DFT results

amorphous SiO2 with 4.1 Si-CH3 per nm², C atom (in CO2; bonded to 2 O, and to C of the surface) of reacted CO2 (turned into C2H3O2 (with CH3 from the slab, on Si)), coverage 0.69 per nm²
functional: r2SCAN+rVV10
remark: one small patch, and a learned potential made the glass; other products may be lower
minimum C–O bond length: 1.20 Å
max. C-O bond distance: 1.37 Å
length of the C–C bond to the surface: 1.49 Å
vertical distance above the highest heavy atom of the adsorbate-free surface: -0.2 Å